{"formula": "monoclinic Sr8RhZn2", "sg": "C2/m, #12", "xc": "r²SCAN+rVV10", "plasma energy [eV]": 1.49, "√⟨v_F²⟩ [×10⁵ m/s]": 2.45, "ρ0 × λ [×10⁻¹⁶ Ω m²]": 58.9, "lowest plasma frequency ωp [eV]": 1.19, "largest intraband plasma frequency [eV]": 1.86, "ρ0λ along the best axis [×10⁻¹⁶ Ω m²]": 41.4}
{"formula": "monoclinic Ba2IrGe", "sg": "Cm, #8", "xc": "r²SCAN+rVV10", "plasma energy [eV]": 2.58, "√⟨v_F²⟩ [×10⁵ m/s]": 3.54, "ρ0 × λ [×10⁻¹⁶ Ω m²]": 29.7, "lowest plasma frequency ωp [eV]": 0.74, "largest intraband plasma frequency [eV]": 3.21, "ρ0λ along the best axis [×10⁻¹⁶ Ω m²]": 20.2}